{"formula": "Pd₂RuO₆", "sg": "P3̄1m", "xc": "r2SCAN+rVV10", "volume per atom [A^3/atom]": 11.3}
{"formula": "WTa₂TiN₄", "sg": "P3m1", "xc": "HSE06", "average DOS within approximately ±0.2 eV of the Fermi level [states/eV per atom]": 0.160}
{"formula": "InGaP2", "sg": "P3m1", "case": "(11-20) surface, 4.0 Å film", "xc": "r2SCAN", "ionization energy [eV]": 5.87}
{"formula": "CsAsH₂", "sg": "Cm", "case": "(0 1 0) surface, slab thickness = 8.9 Å", "xc": "HSE06", "surface energy σ [J/m2]": 0.13}